DFT results

## fcc Pt(111)/CsCl-type LiTl(110) stack, fit 3
r2SCAN+rVV10 results
work of separation: 3.15 J/m²
shortest distance across: 2.55 Å
contact potential: 2.23 eV

## cubic TiC(100)/cubic LaTe(100) stack
r2SCAN+rVV10 results
work of separation: 1.37 J/m²
shortest distance across: 2.58 Å
contact potential: 1.71 eV

## tetragonal Ta2Ni(110)/hexagonal Na3P(10-10) stack
r2SCAN+rVV10 results
remark: this method failed a lab check: work of separation
work of separation: 1.86 J/m²

## hexagonal AuSn(10-11)/hexagonal CdSe(10-10) stack
r2SCAN+rVV10 results
remark: this method failed a lab check: work of separation
work of separation: 0.805 J/m²

## fcc Ag(111)/hexagonal Li3P(10-10) stack
r2SCAN+rVV10 results
remark: this method failed a lab check: work of separation
work of separation: 0.763 J/m²

## tetragonal ZrSiSe(001)/tetragonal MoO2(100) stack, fit 2
r2SCAN+rVV10 results
work of separation: 0.281 J/m²
shortest distance across: 2.90 Å
contact potential: -1.37 eV

## cubic ErNiSb(100)/chalcopyrite-type CuPN2(101) stack
r2SCAN+rVV10 results
work of separation: 2.77 J/m²
shortest distance across: 1.99 Å
interface dipole: -1.27 eV

## tetragonal MoSi2(110)/monoclinic In6S7(001) stack
r2SCAN+rVV10 results
remark: this method failed a lab check: work of separation
work of separation: 1.02 J/m²

## TaN(11-20) (P-6m2)/hexagonal C(0001) stack, fit 2
r2SCAN+rVV10 results
work of separation: 1.00 J/m²
shortest distance across: 2.39 Å
contact potential: 0.368 eV

## L12 VRh3(110)/cubic ZrO2(110) stack
r2SCAN+rVV10 results
remark: this method failed a lab check: work of separation
work of separation: 2.88 J/m²

## hexagonal Cd(0001)/orthorhombic Ca2Ga2O5(010) stack
r2SCAN+rVV10 results
remark: this method failed a lab check: work of separation
work of separation: 0.770 J/m²

## hexagonal Ti(10-10)/tetragonal NbTe4(100) stack
r2SCAN+rVV10 results
work of separation: 2.62 J/m²
shortest distance across: 2.57 Å
contact potential: -0.895 eV

## bcc Ta(111)/tetragonal BaTe3(101) stack, fit 2
r2SCAN+rVV10 results
remark: this method failed a lab check: work of separation
work of separation: 2.93 J/m²

## tetragonal Ti4O5(001)/tetragonal TeO2(101) stack
r2SCAN+rVV10 results
remark: this method failed a lab check: work of separation
work of separation: 2.40 J/m²

## fluorite ThO2(111)/trigonal MgAl2C2(0001) stack
r2SCAN+rVV10 results
work of separation: 0.756 J/m²
shortest distance across: 1.94 Å
interface dipole: -1.10 eV

## Pd(001)/MoC(10−10) (tungsten carbide structure) stack
r2SCAN+rVV10 results
work of separation: 4.49 J/m²
work of adhesion (at most twice the metal's surface energy): 4.20 J/m²
contact angle: 0 degrees
spacing: 1.75 Å

## rock-salt KF(100)/orthorhombic BaSiN2(010) stack
r2SCAN+rVV10 results
work of separation: 0.461 J/m²
shortest distance across: 2.71 Å
interface dipole: 0.00551 eV

## Pnna GeAsSe(001) on Fm-3m Rb2TeCl6(100)
r2SCAN+rVV10 results
work of separation: 0.155 J/m²
shortest distance across: 3.35 Å
interface dipole: 0.166 eV

## tetragonal BaTiO3(100)/orthorhombic PdP2O6(210) stack
r2SCAN+rVV10 results
work of separation: 0.759 J/m²
shortest distance across: 2.74 Å
interface dipole: -3.68 eV

## tetragonal Ba2PbO4(001)/tetragonal BiOCl(001) stack
r2SCAN+rVV10 results
work of separation: 0.285 J/m²
shortest distance across: 3.13 Å
interface dipole: -0.645 eV

## Pnma CaTiO3(100) on I-42d CuGaSe2(110), fit 2
r2SCAN+rVV10 results
work of separation: 1.09 J/m²
shortest distance across: 1.90 Å

## Fm-3m PaN(100) on P63/mmc Hf(10-10)
r2SCAN+rVV10 results
work of separation: 3.12 J/m²
shortest distance across: 2.27 Å
contact potential: -1.17 eV

## Fm-3m NaCl(100) on R-3m Bi2Te3(0001)
r2SCAN+rVV10 results
work of separation: 0.218 J/m²
shortest distance across: 3.40 Å
interface dipole: 0.0220 eV

## Ni(001)/CaWO4(001) (scheelite structure) stack
r2SCAN+rVV10 results
remark: this method failed a lab check: a work of adhesion's change between two substrates
work of separation: 1.21 J/m²
work of adhesion (at most twice the metal's surface energy): 1.21 J/m²
contact angle: 126 degrees